rhombohedral AlSc3N4 (#166), -1% axial strain in the [11-20] direction by GGA-PBEsol -> mean atomic volume 10 Å³ per atom
rhombohedral GeSi5N8 (#166), at 6 GPa by PET-OMAD-S (machine-learned potential) -> mean atomic volume 8 Å³ per atom